Simulation summary

Task: estimate the r²SCAN with spin-orbit coupling result for BiCl3 (bismuth trichloride) [P-3].
Answer: r2SCAN spin splitting at the valence band maximum 0.000 meV, r2SCAN Rashba coefficient α_R at the valence band maximum 0.00 eV Å, r2SCAN spin splitting at the conduction band minimum 0.000 meV, Rashba parameter at the conduction band minimum (r2SCAN) 0.00 eV Å and valley splitting at the valence band maximum (r2SCAN) 0.000 meV